* cubic MgBr2 (magnesium bromide) in Fd-3m, no. 227, spin-restricted: r2SCAN+rVV10 volume 26.4 Å³/atom
* monoclinic CaYNiSi2 (calcium yttrium nickel silicide) in C2/m, no. 12: r2SCAN net moment 0.00 μB/atom
* Na2(OH)2·3H2O in Cmm2: r2SCAN+rVV10 density 1.83 g/cm³, energy above competing phases 44 meV/atom, cohesive energy 3.56 eV/atom
* monoclinic LuBiO4 (lutetium bismuth oxide) in C2/c, no. 15: PBE net moment 0.00 μB/atom
* tetragonal NaCrAs (sodium chromium arsenide) in P4/nmm, no. 129: r2SCAN largest atomic moment 3.12 μB, magnetisation 0.00 T, size of the spin polarisation at Fermi level 0.0 %, lead of parallel spins over the best other order -121 meV per magnetic atom
* monoclinic ordered Cd0.5Zn0.5O2H2 in Cc, no. 9: r2SCAN+D4 net moment 0.00 μB/atom
* rhombohedral TlBO2 in R3, no. 146: r2SCAN net moment 0.00 μB/atom
* tetragonal intermetallic LaMgBi in I4/mmm, no. 139: r2SCAN energy of formation -0.78 eV/atom
* BaHgCdAs2 in I-4m2: r2SCAN+rVV10 volume 26.0 Å³/atom
* cubic LiCu3HfS4 (lithium copper hafnium sulfide) in P-43m, no. 215: DD-r2SCANH with spin-orbit coupling calculated band gap 3.51 eV
* monoclinic SrFe2F6 (strontium iron fluoride) in C2/c, no. 15: r2SCAN+U net moment 0.89 μB/atom
* hexagonal Ca2NI in P6_3/mmc, no. 194: the RPA on the volume (on PBEsol's orbitals) volume by the RPA 22.67 Å³ per atom
* tetragonal LaRhP (lanthanum rhodium phosphide) in I-4m2, no. 119: PBE net moment 0.00 μB/atom
* cubic CmPt in Pm-3m, no. 221: r2SCAN density 16.54 g/cm³, energy above competing phases 111 meV/atom, cohesive energy 5.85 eV/atom, states at Fermi level 0.57 per eV per atom
* cubic K3TaS4 (potassium tantalum sulfide) in I-43m, no. 217, start: r²SCAN: GW (G0W0 from r2SCAN) calculated band gap 4.45 eV
* tetragonal intermetallic RuRh2PtAl4 in P4/mmm, no. 123: r2SCAN energy of formation -1.07 eV/atom